Calculated properties

According to r²SCAN, ScZr<sub>2</sub>N<sub>3</sub> (C2/m) has a net moment of 0.00 μB per atom. According to r²SCAN, NaInGeSe<sub>4</sub> (I-4) has a net moment of 0.00 μB per atom. According to r²SCAN+rVV10, NdScTe<sub>3</sub> (Pnma) (remark: 4f moments left out) has a net moment of 0.00 μB per atom. At the r²SCAN+rVV10 level, V<sub>3</sub>Mn<sub>4</sub>Al (Pmmm) shows a net moment of 0.51 μB per atom. According to r²SCAN+U, Li2NiO3 (C2/m) has a net moment of 0.00 μB per atom. According to B3LYP, CdZn<sub>2</sub>O<sub>3</sub> (Cc) has a net moment of 0.00 μB per atom. At the r²SCAN level, W<sub>5</sub>N<sub>6</sub> (P6<sub>3</sub>/mcm) shows a net moment of 0.00 μB per atom. According to r²SCAN, Pt<sub>2</sub>Bi<sub>3</sub>Sb (P2<sub>1</sub>) has a net moment of 0.00 μB per atom. At the r²SCAN level, Tb<sub>2</sub>PdO<sub>4</sub> (Cmce) (remark: 4f moments left out) shows a net moment of 0.00 μB per atom. According to r²SCANh, hexagonal YGaO<sub>3</sub> (P6<sub>3</sub>cm) has a net moment of 0.00 μB per atom. According to r²SCAN, TlV<sub>5</sub>Se<sub>8</sub> (Cm) (remark: the magnetic order is undecided) has a net moment of 0.71 μB per atom. At the r²SCAN+rVV10 level, AuAsS (P2<sub>1</sub>/m) shows a net moment of 0.00 μB per atom. At the r²SCAN level, V<sub>3</sub>Au<sub>2</sub> (I4/mmm) shows a net moment of 0.00 μB per atom. According to r²SCAN, Sn<sub>2</sub>Te<sub>5</sub> (R-3m) has a net moment of 0.00 μB per atom. According to r²SCAN, Th5Ge4S (I4/m) has a net moment of 0.00 μB per atom. According to r²SCAN, LaTaN<sub>3</sub> (C2/m) has a net moment of 0.00 μB per atom. According to r²SCAN, Ni (Fm-3m) has a net moment of 0.75 μB per atom. In the lab, Ni (Fm-3m) shows a saturation moment per atom of 0.606 μB (fcc, 0 K). At the r²SCAN+rVV10 level, NaBa<sub>2</sub>O (Cmme) shows a net moment of 0.00 μB per atom. At the rev-vdW-DF2 level, Th<sub>2</sub>SBr<sub>2</sub> (R-3m) shows a net moment of 0.00 μB per atom. According to r²SCAN, Ti<sub>3</sub>V (Cmcm) has a net moment of 0.00 μB per atom. At the r²SCAN+rVV10 level, CaPb<sub>3</sub>Se<sub>4</sub> (Pm-3m) shows a net moment of 0.00 μB per atom. At the r²SCAN level, SbOF (Pbca) shows a net moment of 0.00 μB per atom. According to r²SCAN, PtCu<sub>3</sub> (Pm-3m) has a net moment of 0.00 μB per atom. At the HSE level, Rb<sub>2</sub>PtC<sub>2</sub> (P-3m1) shows a net moment of 0.00 μB per atom.